Within MACE-MPA-0 (machine-learned potential), orthorhombic YNbN2O [#26] is found to have a VRH shear modulus G of 46.55 GPa, a modulus of elasticity (Hill average) of 123.5 GPa, a Voigt-Reuss-Hill Poisson ratio ν_VRH of 0.326, an aggregate compressional wave velocity V_P of 5.691 km/s, a polycrystalline shear wave velocity of 2.892 km/s and a θ_D from elastic constants of 405.5 K.